Relaxed structures from a DFT study of Sb on Zn's site in MgZnSe2 (P-4m2)

They can include metastable forms and reference structures, such as a clean host or a free molecule. Learned potentials proposed many of the starting structures, and made any amorphous part.

A periodic cell (Mg12SbSe24Zn11, charge -2, net moment 1 μB), relaxed in DD-RSH-CAM with forces of up to 0.14 eV/Å left:
48
Lattice="-4.0806 -8.1612 -5.8158 4.0806 -8.1612 5.8158 -8.1612 4.0806 5.8158" pbc="T T T"
Mg -4.069 -8.156 -5.785
Zn -1.961 -10.114 -2.757
Zn -6.38 -6.143 -2.754
Se -1.929 -12.225 -1.477
Se -1.999 -8.082 -1.467
Se -2.087 -4.095 -1.464
Se -6.12 -8.18 -1.385
Se -6.266 -4.09 -1.44
Mg -3.965 -12.298 0.026
Mg -0.034 -8.182 0.03
Mg -3.98 -8.143 0.009
Mg -4.115 -4.006 -0.027
Mg -0.109 -4.037 0.026
Mg -8.176 -8.106 0.088
Mg -8.394 -3.95 0.106
Se -7.339 -1.95 1.232
Se -0.625 -14.302 1.333
Se -4.098 -10.222 1.484
Se -0.037 -10.22 1.543
Se -4.038 -6.059 1.472
Se 0.043 -6.1 1.502
Se -8.164 -6.038 1.518
Sb -10.103 -1.989 1.603
Se -3.886 -2.028 1.598
Se 0.14 -2.016 1.555
Zn -6.086 -6.022 2.821
Zn -6.15 -10.21 2.853
Zn -2.088 -10.23 2.94
Zn -1.999 -6.106 2.883
Zn 1.95 -10.256 3.014
Zn 2.036 -6.111 2.977
Zn -1.86 -2.015 2.957
Zn -5.85 -1.994 3.114
Se -6.138 -8.098 4.128
Se -6.211 -12.277 4.198
Se 1.998 -8.171 4.325
Se -2.107 -8.123 4.27
Se -1.955 -4.086 4.347
Se -6.084 -4.088 4.379
Se -6.143 0.057 4.423
Mg -4.24 -8.174 5.819
Mg -0.074 -8.216 5.823
Mg -4.02 -4.11 5.832
Mg -7.976 -8.205 5.903
Se -0.17 -6.178 7.332
Se -4.226 -6.137 7.311
Se -4.125 -2.049 7.303
Zn -2.206 -6.177 8.677

A periodic cell (Mg12SbSe24Zn11, charge -3), relaxed in DD-RSH-CAM:
48
Lattice="-4.0806 -8.1612 -5.8158 4.0806 -8.1612 5.8158 -8.1612 4.0806 5.8158" pbc="T T T"
Zn -1.948 -10.121 -2.744
Zn -6.378 -6.125 -2.719
Se -1.865 -12.234 -1.477
Se -1.982 -8.142 -1.384
Se -6.315 -4.072 -1.41
Se -6.125 -8.168 -1.346
Se -2.122 -4.006 -1.347
Mg -3.903 -12.328 0.025
Mg -3.98 -8.138 0.045
Mg -4.177 -3.932 0.023
Mg -0.01 -8.209 0.082
Mg -8.203 -8.082 0.094
Mg -12.035 -3.957 0.075
Mg -0.125 -3.996 0.09
Mg -8.545 -3.853 0.053
Se -7.317 -1.982 1.246
Se -0.734 -14.264 1.303
Se -4.078 -10.245 1.476
Se 0.053 -6.1 1.533
Se -8.205 -5.97 1.458
Se -4.022 -6.021 1.469
Se -0.006 -10.268 1.554
Sb -10.149 -1.993 1.575
Se 0.143 -1.956 1.58
Se -3.901 -1.986 1.665
Zn -6.12 -5.959 2.742
Zn -6.157 -10.226 2.819
Zn -2.063 -10.245 2.936
Zn -1.997 -6.125 2.912
Zn 1.982 -10.249 3.029
Zn 2.063 -6.127 2.997
Zn -1.855 -1.994 2.976
Zn -5.906 -1.981 3.155
Se -6.231 -12.355 4.043
Se -6.144 -8.052 3.98
Se -2.108 -8.15 4.29
Se 2.09 -8.172 4.351
Se -6.084 -4.097 4.389
Se -1.921 -4.088 4.359
Se -6.179 0.076 4.444
Mg -4.364 -8.319 5.777
Mg -0.016 -8.232 5.797
Mg -4.007 -4.151 5.822
Mg -7.828 -8.273 5.897
Se -4.264 -6.223 7.229
Se -0.161 -6.212 7.314
Se -4.138 -2.062 7.257
Zn -2.242 -6.262 8.574

A periodic cell (Mg12SbSe24Zn11, atomic moments summing to 0.5 μB), relaxed in r2SCAN+rVV10 with forces of up to 0.12 eV/Å left:
48
Lattice="-4.0806 -8.1612 -5.8158 4.0806 -8.1612 5.8158 -8.1612 4.0806 5.8158" pbc="T T T"
Mg -4.116 -8.133 -5.77
Zn -6.101 -6.151 -2.978
Se -6.124 -4.119 -1.571
Se -2.047 -12.31 -1.498
Se -6.147 -8.155 -1.526
Se -2.119 -8.56 -1.322
Se -2.111 -3.693 -1.34
Mg -8.173 -4.155 -0.096
Mg -0.01 -12.295 0.034
Mg 0 -8.17 0.014
Mg -0.003 -4.069 0.016
Mg -4.193 -8.202 0.08
Mg -4.189 -4.034 0.06
Se -7.8 -2.038 1.257
Se -0.008 -10.217 1.515
Se -8.165 -6.12 1.523
Se -4.086 -6.108 1.519
Se -0.004 -6.114 1.505
Se 0.028 -2.039 1.53
Se 0.021 -14.294 1.557
Se -4.116 -10.243 1.575
Se -3.998 -1.998 1.552
Zn -6.157 -10.205 2.928
Zn -2.04 -10.229 2.895
Zn -10.21 -6.288 2.864
Zn -6.129 -6.106 2.903
Zn -2.024 -6.116 2.889
Zn 2.034 -6.123 2.899
Zn -5.983 -2.008 2.935
Zn -1.98 -2.047 2.932
Sb -9.566 -2.044 3.355
Se -2.015 -8.158 4.233
Se -6.186 -12.242 4.301
Se -6.162 -8.148 4.277
Se 2.03 -8.104 4.305
Se -6.128 -4.07 4.28
Se -2.042 -4.093 4.289
Se -6.145 0.024 4.288
Mg -4.076 -8.082 5.714
Mg -0.018 -8.14 5.807
Mg -4.084 -4.072 5.812
Mg -0.013 -4.092 5.824
Mg -4.095 0.003 5.807
Se -4.103 -6.116 7.33
Se -0.039 -6.127 7.345
Se -4.094 -2.03 7.329
Zn -2.063 -6.1 8.717
Zn -6.155 -5.962 8.669
